Within LAK, cubic scandium dodecaboride (-2.25% equibiaxial strain in (110), other strain components zero) is found to have a density of states within about 0.4 eV of the Fermi level of 0.072 states/eV per atom, an energy relative to the unstrained cell of 16.20 meV/atom and a mean in-plane stress, positive in tension of -14.87 GPa.
Within PBE, Pt10SrBa (P6/mmm, #191) is found to have a density of states within about 0.4 eV of the Fermi level of 0.743 states/eV per atom.
MoWTa2S8 (Pmm2, #25) was studied in r2SCAN+rVV10, where its density of states within about 0.4 eV of the Fermi level equals 0.374 states/eV per atom.
Within AM05, Li3AuB4C4 (P2/m) is found to have a density of states within about 0.4 eV of the Fermi level of 0.079 states/eV per atom.
Ni2CoMn (Pmm2, #25) was studied in LAK, where its density of states within about 0.4 eV of the Fermi level equals 0.530 states/eV per atom, its spin polarisation near the Fermi level equals -49.12 % and its largest spin moment on one atom equals 3.560 μB.
GeSi7C7Sn (P3m1, #156) was studied in GFN1-xTB (tight binding), where its density of states within about 0.4 eV of the Fermi level equals 0.052 states/eV per atom.
Within PBE, Co2Ni3Si10 (C2/m) (+1% biaxial strain in the (001) plane) is found to have a density of states within about 0.4 eV of the Fermi level of 0.193 states/eV per atom, an energy relative to the unstrained cell of 2.020 meV/atom and a mean in-plane stress, positive in tension of 2.351 GPa.
AlNb3C2 (P6_3/mmc, #194) was studied in PBEsol, where its density of states within about 0.4 eV of the Fermi level equals 0.289 states/eV per atom.